formula & space group & theory & result \\
\hline
In6B & Pm & r2SCAN meta-GGA & ρ_calc 6.91 g/cm³; crystal binding energy relative to isolated atoms 2.88 eV per atom; total density of states (TDOS) at EF 0.39 per eV per atom \\
Li3BaHoO4 & #11 & r2SCAN meta-GGA & ρ_calc 5.16 g/cm³; formation energy with respect to competing phases 65 meV atom⁻¹ \\